InS (R3m, No. 160)
functional: r²SCAN+rVV10
single-layer thickness (outermost atoms, center to center): 5.15 Å
relaxation strain of the exfoliated layer: -0.3 %
center-to-center distance between adjacent layers in the bulk: 8.12 Å
shortest interlayer contact distance d_min: 3.73 Å

Y3Mg2RhIr2In (Amm2, No. 38), (010) surface, outermost layer Y, subsurface Ir
functional: r²SCAN
work function Φ: 3.1 eV

LuMoO4Br (P-1), (001) surface, ending in O over Br and Mo, from the bulk band edges
functional: r²SCAN
CBM depth below vacuum: 5.7 eV

GeSe2 (Fdd2), (010) surface, ending in Se over Se and Ge, from the bulk band edges
functional: HSE
VBM depth below vacuum: 6.4 eV

BaMnSbF (P4/nmm, No. 129), (102) surface, outermost layer MnF, subsurface Sb, from the bulk band edges
functional: HSE
VBM depth below vacuum: 3.9 eV

1:2 ordered perovskite Ba3MgTa2O9, W_Ta defect
functional: HSE
(+/0) thermodynamic transition level above the valence band edge: 3.57 eV
donor ionization energy (+/0): 1.29 eV
acceptor ionization energy (0/−): 4.09 eV
(0/−) thermodynamic transition level below the conduction band edge: 0.76 eV
(−/2−) thermodynamic transition level above the valence band edge: 4.50 eV
(−/2−) thermodynamic transition level below the conduction band edge: 0.35 eV

BaSrCuGe (R3m, No. 160)
functional: r²SCAN+rVV10
calculated E_g (monolayer): 0.00 eV

In4Te3 (Pnnm), (120) surface, ending in half a plane of Te over In
functional: r²SCAN+rVV10
calculated band gap at the surface: 0.00 eV